First-principles data

Within HSE03, the (1 1 0) surface of TiTa4Mo5 (P4/mmm, #123) (film 9.0 angstroms in thickness) is found to have a WF of 4.72 eV.

Within hybrid DFT (HSE06), a (0001)-cut slab of Sc6Sn2O (thickness t ≈ 10 Å (ordered-cell indices), Ga substitution at the outermost Sc sites) is found to have a WF of 3.82 eV.

Within DFT (r2SCAN), the (100) surface of Ti3AuAl2 (Cmmm) (3.9 Å film) is found to have a WF of 3.91 eV.

Within hybrid DFT (HSE06), the (1 1 1) surface of AuCu3-type USn3 (film 5.2 angstroms in thickness) (remark: not the ground state) is found to have a WF of 4.03 eV.

Within N12, the (11-20) surface of Ti3AgTe6 (R-3) (13.1 Å film) is found to have a WF of 4.71 eV.

The (11-20) surface of germanium carbide (P-6m2, #187) (film 4.8 angstroms in thickness) was studied in DFT-PBEsol, where its WF equals 4.77 eV.

Within DFT (LDA), the (100) surface of ZrCuSi2 (P4/nmm) (7.4 Å film) is found to have a WF of 4.56 eV.

Within optB88-vdW, the (11-20) surface of RbCrSe2 (R-3m, #166) (film 5.7 angstroms in thickness) is found to have a WF of 3.28 eV.

A (001)-cut slab of WNiSi (thickness ≈ 10 Å, indices referred to the ordered cell) was studied in DFT (r2SCAN), where its WF equals 4.58 eV.

The (101) surface of Hf5NbRu4 (P4/mmm) (12.6 Å film) was studied in DFT-PBEsol, where its WF equals 3.88 eV.

The (100) surface of Sr2Ag2In (C2/c) (10.3 Å film) was studied in DFT-PBEsol, where its WF equals 2.60 eV.

Within DFT-PBEsol, the (0001) surface of Fe3In (P6_3/mmc, #194) (film 8.4 angstroms in thickness) is found to have a WF of 4.71 eV.

Within optB88-vdW, the (10-10) surface of SrAu2AgZn2 (P-3m1, #164) (film 11.6 angstroms in thickness) is found to have a WF of 3.93 eV.

Within mBEEF, a (110) film of MgNi2Ga (about 8 Å thick) is found to have a WF of 4.38 eV.

Within DFT-PBEsol, the (10-10) surface of Y6Ga2Al (P-62m, #189) (film 13.5 angstroms in thickness) is found to have a WF of 2.92 eV.

Within v2-sregTM, the (1 1 1) surface of Mn3Ir (Pm-3m, #221) (film 8.2 angstroms in thickness) (remark: doubtful) is found to have a WF of 5.24 eV.

Within DFT-PBEsol, the (1 0 0) surface of Pd3S (Cmcm, #63) (film 11.0 angstroms in thickness) is found to have a WF of 4.27 eV.

The (11-20) surface of GdCd2 (P6/mmm, #191) (film 9.8 angstroms in thickness) was studied in DFT (r2SCAN), where its WF equals 3.90 eV.

The (1 1 0) surface of RhNi4Al5 (P4/mmm, #123) (film 8.2 angstroms in thickness) was studied in SG4, where its WF equals 4.75 eV.

The (10-10) surface of YIrBi (P-62m, #189) (film 13.1 angstroms in thickness) was studied in MS0, where its WF equals 3.25 eV.

The (1 0 0) surface of Sr2Ni3 (Immm, #71) (film 6.3 angstroms in thickness) was studied in hybrid DFT (HSE06), where its WF equals 2.62 eV.

Within hybrid DFT (HSE06), the (1 0 0) surface of TiPdAu (I4mm, #107) (film 8.3 angstroms in thickness) is found to have a WF of 4.19 eV.

A Br substitutional on Te (Br_Te) (2-fold site) in a sheet of germanium telluride (1 out of 16) was studied in DFT (LDA), where its WF equals 4.35 eV.

The (100) surface of Rb2PtTe2 (Immm) (6.0 Å film) was studied in DFT-PBEsol, where its WF equals 3.42 eV.

Within DFT (r2SCAN), the (1 0 0) surface of MgZr2In (I4/mmm, #139) (film 8.7 angstroms in thickness) is found to have a WF of 3.83 eV.

Within hybrid DFT (HSE06), the (110) surface of Sc3RhGa2 (P4/mmm) (7.0 Å film) is found to have a WF of 3.91 eV.

Within DFT (r2SCAN), the (1 0 0) surface of Ti3InN (C2/m, #12) (film 17.7 angstroms in thickness) is found to have a WF of 3.91 eV.

Within DFT (r2SCAN), the (11-20) surface of PtNiAgAl3 (P3m1, #156) (film 7.2 angstroms in thickness) is found to have a WF of 4.48 eV.

The (1 1 1) surface of MnIr3 (Pm-3m, #221) (film 6.5 angstroms in thickness) was studied in BEEF-vdW, where its WF equals 5.32 eV.

Within DFT (LDA), the (0 0 1) surface of SrPdSi (P2_13, #198) (film 13.0 angstroms in thickness) is found to have a WF of 3.51 eV.

The (10-10) surface of Hf2Fe3Sn (P63/mmc) (13.1 Å film) was studied in hybrid DFT (HSE06) (remark: doubtful), where its WF equals 3.87 eV.

Within optB88-vdW, the (11-20) surface of SrGa5 (P6/mmm) (6.8 Å film) is found to have a WF of 3.71 eV.